Crystal  Symmetry  Case  Method  Remark  Defect formation energy [eV]
sodium yttrium oxide  C2/c  neutral hydrogen interstitial (H_i), 32-atom cell, from the pure elements  PBEsol  -  2.43
Co2PtCu5  Cmmm  neutral Pt-on-Co antisite (next to 2 Co, 8 Cu and 2 Pt), 32-atom cell, from the pure elements  r2SCAN  -  -0.70
Sn2AgAu7Sb2  C2/m  neutral antimony vacancy (VSb), 24-atom cell, from the pure elements  r2SCAN  doubtful: it includes the strain energy of another functional's geometry  0.46
ordered Sc0.875Ga0.125N  C2/m  neutral nitrogen vacancy (VN) (site 3 of 4), 32-atom cell, from the pure elements  PBEsol  -  3.64
TiTa2Nb6  C2/m  neutral Ta vacancy, 36-atom cell, from the pure elements  r2SCAN  -  2.89
GaZnTiHf  I-4m2  neutral titanium antisite on the gallium site (TiGa), 32-atom cell, from the pure elements  r2SCAN+D3(BJ)+SOC  -  1.65
HfInCuSe4  Imma  neutral indium vacancy (VIn), 28-atom cell, from the pure elements  HSE06  doubtful: it includes the strain energy of another functional's geometry  4.23
ordered Cd0.5Zn0.5S0.25Se0.75  P3m1  neutral zinc vacancy (VZn) (next to 4 Se), 32-atom cell, from the pure elements  PET-OMat-S (machine-learned potential)  -  3.04